Ti3Fe3GaSi2 (P-62m) was studied in DFT (r2SCAN), where its largest atomic moment equals 2.24 μB, its magnetisation equals 0.00 T, its size of the spin polarisation at Fermi level equals 0.00 % and its lead of parallel spins over the best other order equals -106 meV per magnetic atom.
Within DFT (r2SCAN), V5Fe4B2 (Cmmm) is found to have a bulk modulus of 155 GPa.
Within r2SCAN+U, by a search for non-collinear orders, NaFe3Pt2O9 (R-3c) is found to have a net moment with spins free to turn of 0.00 μB per formula unit.
Within r2SCAN+DMFT at 600 K with a fixed double counting, Mo3Fe2 (P4/m) (double counting: fixed, bands: r2scan, kelvin: 600) is found to have a magnetic ions' share of the states at the poorer edge of the gap by DMFT, taken as 0 if there is no gap or a wide band sets it of 0.00 %.
Within r2SCAN+U, LiMn2O3 (P-1) is found to have an energy of formation of -2.10 eV per atom.
Hg2CdO2 (C2/m) was studied in DFT (r2SCAN), where its net moment equals 0.00 μB per atom.
Within r2SCAN+U, Li3Mn(CO3)3 (Ama2) is found to have a bulk modulus of 51 GPa.
SnTeO4 (P21/c) was studied in r2SCAN+rVV10, where its volume equals 13.2 Å³ per atom.
Within DFT (r2SCAN), Ta2PtSn3 (Cmmm) is found to have a calculated band gap of 0.00 eV.
InAlSe2S (I41/amd) was studied in r2SCAN+rVV10, where its net moment equals 0.00 μB per atom.
ZnCo3MnFe6GeO16 (Cm) was studied in r2SCAN+U, where its largest atomic moment equals 4.13 μB, its magnetisation equals 0.85 T and its lead of parallel spins over the best other order equals -68 meV per magnetic atom.
NiTe2O5 (Pnma) was studied in r2SCAN+U, where its bulk modulus equals 57 GPa.
Within DFT (r2SCAN), Nb7Mn4Pd2 (C2/m) is found to have a volume of 16.2 Å³ per atom.
CuZn9O10 (P1) was studied in r2SCAN+U+rVV10, where its magnetisation equals 0.00 T and its lead of parallel spins over the best other order equals -0.6 meV per magnetic atom.
Within DFT (r2SCAN), MnCoSi3 (P-4c2) is found to have a calculated band gap of 0.71 eV.
Within DFT (r2SCAN), Cd4P2I3 (Pa-3) is found to have a density of 5.52 g/cm³, an energy above competing phases of 9 meV/atom and a cohesive energy of 2.11 eV/atom.